Calculated properties

Crystal	Symmetry	Case	Functional	Result
iridium (Ir)	Fm-3m	vacancy-assisted Sc migration, substituting for Ir, as a complex with a vacant Ir site	r²SCAN	net Bader charge of the Sc atom in the transition state 1.63 e; μ(Sc) at the transition state 0 μB; transition-state relaxation volume 1.7 Å³; nearest scandium-iridium distance at the transition state 2.66 angstrom
tungsten (W)	Im-3m	vacancy-assisted Sc migration, substituting for W, as a complex with a vacant W site	r²SCAN	net Bader charge of the Sc atom in the transition state 1.42 e; μ(Sc) at the transition state 0 μB; transition-state relaxation volume -1.3 Å³; nearest scandium-tungsten distance at the transition state 2.75 angstrom
ordered Hf0.5Zr0.5O2	Pc	N(O)-Sc(Hf) associate, polar orthorhombic phase, Hf and Zr in alternate (001) planes, charge 0, on the O site with 2 Hf at 2.04 to 2.13 Å and 1 Zr at 2.17 Å, atom: Sc with 6 O at 2.02 to 2.26 Å and 1 N at 2.21 Å, part of the defect	r²SCAN	ground-state Bader charge of Sc 2.06 e
periclase (magnesium oxide)	-	Sc(Mg)-H(i) associate, charge 0, atom: Sc with 1 H at 1.72 Å and 6 O at 2.17 to 2.19 Å, part of the defect	r²SCAN	ground-state Bader charge of Sc 1.92 e
ditantalum nitride (Ta2N)	P-31m	point defect Sc(Ta)	r²SCAN	partial charge on scandium from Bader analysis 1.50 e; atomic magnetic moment of scandium 0 μB; relaxation volume 1.4 Å³; minimum Sc-N distance 2.19 angstrom
osmium (Os)	P6_3/mmc	substitutional Sc solute on the Os site at the (0001) deformation fault (I2)	r²SCAN	scandium Bader net charge at the nearest site to the fault plane 1.56 e; nearest-neighbour distance of Sc at the site closest to the fault plane 2.775 angstrom; Q_Bader(Sc), far from the fault 1.53 e; nearest-neighbor distance of Sc far from the fault 2.728 angstrom; ΔV_rel at a site remote from the fault plane 4.0 Å³
titanium monosilicide (TiSi)	Pnma	vacancy-assisted Sc migration, Ti-site substitution plus Ti vacancy, b < c < a cell convention	r²SCAN	net Bader charge of the Sc atom in the transition state 1.40 e; μ(Sc) at the transition state 0 μB; transition-state relaxation volume 10.1 Å³; nearest scandium-silicon distance at the transition state 2.58 angstrom; nearest scandium-titanium distance at the transition state 3.08 angstrom